First-principles data

Formula & Space group & Method & DOS within ~0.4 eV of EF [states/eV per atom] \\
\hline
Ga2Ge3InLa3Y3 & C2, no. 5 & SCAN+rVV10 & 0.679 \\